DFT results

* titanium zinc aluminum arsenide TiZnAl17As19 in P1: r2SCAN+rVV10 formation energy -0.57 eV per atom
* MnSiAs2O6 in P2_1/c: r2SCAN+U formation energy -2.00 eV per atom
* SiTe2 in I-43m: r²SCAN formation energy -0.07 eV per atom
* manganese niobium nitride MnNb35N18 in Cm: GGA-PBEsol formation energy -1.04 eV per atom
* RbC8Te in C2/m: r2SCAN+rVV10 formation energy -0.14 eV per atom
* cesium lithium oxide CsLiO in P4/nmm: rev-vdW-DF2 formation energy -1.54 eV per atom
* Sc-Ni-Zn compound ScNi4Zn in F-43m: r²SCAN formation energy -0.38 eV per atom
* KNa3Sr2Te2I4 in C2/m: r2SCAN+rVV10 formation energy -1.66 eV per atom
* Bi6CuZr6S19Cl5 in P2_1/m: r2SCAN+rVV10 formation energy -1.21 eV per atom
* molybdenum carbide Mo41C38 in Imm2: GGA-PBEsol formation energy -0.17 eV per atom
* Co-Ir compound CoIr4 in P6_3/mmc: r²SCAN formation energy 0.02 eV per atom
* gadolinium indium selenide GdIn7Se20 in P1: r2SCAN+rVV10 formation energy -0.55 eV per atom
* CuHg2Be2GaTe6 in P2221: r2SCAN+rVV10 formation energy -0.30 eV per atom
* La2AgPO2 in P3m1: r²SCAN formation energy -2.34 eV per atom
* RbBaScWO6 in F-43m: r²SCAN formation energy -2.97 eV per atom
* Mo3IrPtB3 in R3m: r²SCAN formation energy -0.15 eV per atom